Simulation summary

Formula, Symmetry, System, Functional, Result, measured
C12H10N2Te2, #1, at 3 GPa, rVV10, wavenumber of the lowest-lying optical phonon at the Brillouin zone centre (negative if imaginary) 52.89 cm⁻¹, -
AlCoSe3, #36, -, PET-OMat-S (machine-learned potential), wavenumber of the lowest-lying optical phonon at the Brillouin zone centre (negative if imaginary) 62.99 cm⁻¹, -
BaPbSn2O6, #155, -, SevenNet-l3i5 (machine-learned potential), wavenumber of the lowest-lying optical phonon at the Brillouin zone centre (negative if imaginary) -76.33 cm⁻¹, -
A-type lanthana, -, "ε_[11-20] = +2%, uniaxial", PBEsol, wavenumber of the lowest-lying optical phonon at the Brillouin zone centre (negative if imaginary) 103.7 cm⁻¹; mean clamped-ion dielectric constant 4.875; long-wavelength refractive index n∞ averaged over polarisation directions 2.208, "unstrained La2O3 (P-3m1): electronic permittivity 4 (from refractive index squared), refractive index 2.03 (at 589 nm)"
Cu2HgZrS2Te2, #5, -, PET-OMat-S (machine-learned potential), wavenumber of the lowest-lying optical phonon at the Brillouin zone centre (negative if imaginary) 36.34 cm⁻¹, -
C6H2F2N2O, #19, -, rVV10, wavenumber of the lowest-lying optical phonon at the Brillouin zone centre (negative if imaginary) 19.50 cm⁻¹, -
PdCo2PtIn2, P3m1, -, PBEsol, wavenumber of the lowest-lying optical phonon at the Brillouin zone centre (negative if imaginary) 80.64 cm⁻¹, -
UCo2Ge2, #139, (001) in-plane biaxial strain of +1.6%, PBEsol, wavenumber of the lowest-lying optical phonon at the Brillouin zone centre (negative if imaginary) 95.78 cm⁻¹, -
YbPt3B2, P6/mmm, -, PET-OMat-S (machine-learned potential), wavenumber of the lowest-lying optical phonon at the Brillouin zone centre (negative if imaginary) -75.80 cm⁻¹, -
Cs2SnH5F, I4mm, -, SevenNet-0 (machine-learned potential), wavenumber of the lowest-lying optical phonon at the Brillouin zone centre (negative if imaginary) 52.86 cm⁻¹, -
GaInO3, #160, -, PBEsol, wavenumber of the lowest-lying optical phonon at the Brillouin zone centre (negative if imaginary) 88.11 cm⁻¹, -
C4H10Br2CuN10, #2, at 8 GPa, r2SCAN+D3(BJ), wavenumber of the lowest-lying optical phonon at the Brillouin zone centre (negative if imaginary) 78.15 cm⁻¹, -
BaPtP6, #12, -, PET-OMat-S (machine-learned potential), wavenumber of the lowest-lying optical phonon at the Brillouin zone centre (negative if imaginary) 45.97 cm⁻¹, -
LiVTe2, #194, -, PBEsol, wavenumber of the lowest-lying optical phonon at the Brillouin zone centre (negative if imaginary) 36.82 cm⁻¹, -
CsScCdF6, P312, -, SevenNet-0 (machine-learned potential), wavenumber of the lowest-lying optical phonon at the Brillouin zone centre (negative if imaginary) 57.11 cm⁻¹, -
Sr2IrGe, #160, -, MACE-MPA-0 (machine-learned potential), wavenumber of the lowest-lying optical phonon at the Brillouin zone centre (negative if imaginary) 72.49 cm⁻¹, -
KHg2PSe4, #23, -, PBEsol, wavenumber of the lowest-lying optical phonon at the Brillouin zone centre (negative if imaginary) -31.01 cm⁻¹, -
Hf3ZrN2Te2, #156, -, MACE-MPA-0 (machine-learned potential), wavenumber of the lowest-lying optical phonon at the Brillouin zone centre (negative if imaginary) 61.04 cm⁻¹, -
Fe6CN2, #162, -, PBEsol, wavenumber of the lowest-lying optical phonon at the Brillouin zone centre (negative if imaginary) 151.2 cm⁻¹, -
La3O, #182, -, r2SCAN, wavenumber of the lowest-lying optical phonon at the Brillouin zone centre (negative if imaginary) 41.69 cm⁻¹, -
LuTiZr6, P-6m2, -, MACE-MPA-0 (machine-learned potential), wavenumber of the lowest-lying optical phonon at the Brillouin zone centre (negative if imaginary) 58.21 cm⁻¹, -
Ca4Au4AsPBi2, #156, -, SevenNet-0 (machine-learned potential), wavenumber of the lowest-lying optical phonon at the Brillouin zone centre (negative if imaginary) 26.23 cm⁻¹, -
ScTaMoIr, #216, -, HSE06, wavenumber of the lowest-lying optical phonon at the Brillouin zone centre (negative if imaginary) 136.0 cm⁻¹, -
Ta5VPt2, #115, -, MACE-MPA-0 (machine-learned potential), wavenumber of the lowest-lying optical phonon at the Brillouin zone centre (negative if imaginary) 75.76 cm⁻¹, -